Calculated properties

Within WC, Cu3Au4 (I4/mmm, no. 139) is found to have a density of states within about 0.2 eV of the Fermi energy of 0.288 states/eV per atom.

Ge3Si2C3 (Fmm2, no. 42) was studied in r2SCAN, where its cell length a equals 6.696 Å, its length of lattice vector b equals 6.782 Å, its c equals 9.425 Å, its theoretical density equals 4.813 g cm⁻³, its average nearest-neighbor distance equals 1.993 Å and its Si–neighbour distance averaged over the 3 closest atoms equals 1.948 Å.

Cl substituting for B in SrPt2B (P3212) (1 in 9) was studied in r2SCAN, where its density of states within about 0.4 eV of the Fermi energy equals 0.300 states/eV per atom.

The (11-20) face of ZnRu4Ti3 (R-3m, no. 166) (4.3 Å thick film) was studied in PBEsol, where its workfunction equals 4.6 eV.

SrBaNaO6At (F-43m, no. 216) was studied in PBEsol (remark: doubtful), where its hole eff. mass (directional harmonic avg.) equals 1.444 m0.

The (100) surface of RhCo2Ni (I4/mmm) (5.4 Å film) was studied in vdW-DF2 (remark: doubtful: it includes the strain energy of another functional's geometry), where its surface energy per unit area equals 1.8 J m-2.

Within optB88-vdW, F substituting for O in BaCuO2 (P4/mmm) (1 in 16) is found to have a density of states within about 0.4 eV of the Fermi energy of 0.236 states/eV per atom.

Within r2SCAN, Hg substituting for Ga in Zr4GaSb (P4/mcc) (1 in 4) is found to have a substitutional energy of 1.4 eV.

La2Y4LiAg5 (I4/mmm) was studied in BEEF-vdW, where its mean atomic volume equals 26 Å^3/atom.

A Pt(Pd)⁰ center in PdPtS4 (P21/c, no. 14) (calculated in a cell of 24 atoms) was studied in LDA, where its calculated largest gap near EF equals 0.233 eV and its calculated ε(lowest unoccupied) − ε(highest occupied) equals 0.233 eV.

AuNb (Cmme, no. 67) was studied in PBEsol, where its mean atomic volume equals 17 Å^3/atom.

Within r2SCAN, the (11-20) face of GaZn3La4 (R-3m, no. 166) (5.2 Å thick film) is found to have a surface energy per unit area of 0.9 J m-2.